Calculated properties

Formula; Symmetry; Case; Theory; d_min(Ru–B), q = +2 [Å]; d_min(Ru–B), q = +1 [Å]; d_min(Ru–B), q = 0 [Å]; d_min(Ru–N), q = -1 [Å]; d_min(Ru–N), q = -2 [Å]
BN; F-43m; interstitial Ru; HSE06; 1.90; 1.92; 1.93; 1.79; 1.78